First-principles data

[B3LYP-D4/C-PCM] the first transition state in the aqueous cleavage of the Zr-O bond of Zr(OSiH3)2(OH)-OSiH3 (a cluster model of a silicate of Zr) by H3PO4, 3 further explicit waters, etchant at 1 mol/L, a path on which the metal first binds the new group; at this point: Zr-O forms: length of the Zr–O bond to the leaving group = 1.976 Å, imaginary frequency magnitude = 110 cm-1, internuclear distance of the nascent Zr–O bond = 2.873 Å, entering group–reaction centre–leaving group angle = 75 deg
[B3LYP-D4/C-PCM] second intermediate in Zr–O bond cleavage of Zr(OH)2F-OZr(OH)3 (ZrO2 cluster model) by HF in water, 3 further explicit waters, etchant at 1 mol/L, a path on which the metal first binds the new group; at this point: with the bond whole and a new group other than water on the metal: length of the Zr–O bond to the leaving group = 2.178 Å